crystal; symmetry; expt.; theory; result
BaAuAs; P6₃/mmc; -; DFT (r2SCAN); "ρ 8.22 g/cc; energy above the convex hull of competing phases -154 meV atom⁻¹; cohesion energy 3.86 eV per atom; DOS(E_F) 0.04 per eV per atom"
Hf₅Al₃N; P6₃/mcm; -; DFT (r2SCAN); "ρ 10.33 g/cc; energy above the convex hull of competing phases 47 meV atom⁻¹; cohesion energy 6.01 eV per atom; DOS(E_F) 0.57 per eV per atom"
Hf₂Co₅NiB₂; P4/mbm; -; DFT (r2SCAN); "ρ 10.96 g/cc; energy above the convex hull of competing phases 84 meV atom⁻¹; cohesion energy 5.71 eV per atom; DOS(E_F) 0.40 per eV per atom"
TaOs3C; Pm-3m; -; DFT (r2SCAN); "ρ 19.00 g/cc; energy above the convex hull of competing phases 455 meV atom⁻¹; cohesion energy 7.81 eV per atom; DOS(E_F) 0.53 per eV per atom"
IrSbP; P2₁; -; r2SCAN+rVV10; "ρ 10.35 g/cc; cohesion energy 5.20 eV per atom"
CsPt; P63/mmc; -; r2SCAN+rVV10; "ρ 7.64 g/cc; energy above the convex hull of competing phases 142 meV atom⁻¹; cohesion energy 3.48 eV per atom; DOS(E_F) 0.48 per eV per atom"
GdOF; R-3m; GdOF (phase not stated): density 7.67 g/cm³; DFT (PBE); "ρ 7.51 g/cc; cohesion energy 6.45 eV per atom"
monoclinic LaTaO₄; P2₁/c; -; DFT (r2SCAN); "ρ 7.78 g/cc; energy above the convex hull of competing phases -54 meV atom⁻¹; cohesion energy 7.40 eV per atom"
KPbAs; P6₃mc; -; DFT (PBE); "ρ 5.13 g/cc; energy above the convex hull of competing phases -36 meV atom⁻¹; cohesion energy 2.61 eV per atom"
CrMn₆C₃; P6₃mc; -; DFT (PBE); "ρ 7.74 g/cc; energy above the convex hull of competing phases 15 meV atom⁻¹; cohesion energy 5.18 eV per atom; DOS(E_F) 1.05 per eV per atom"
LaAcCl6; P-6; -; r2SCAN+rVV10; "ρ 4.37 g/cc; energy above the convex hull of competing phases 3 meV atom⁻¹; cohesion energy 4.91 eV per atom"
Cd(OH)₂; Pna2₁; Cd(OH)2 (phase not stated): density 4.79 g/cm³ (288 K, listed as trigonal or amorphous); r2SCAN+D3; "ρ 4.91 g/cc; energy above the convex hull of competing phases 25 meV atom⁻¹"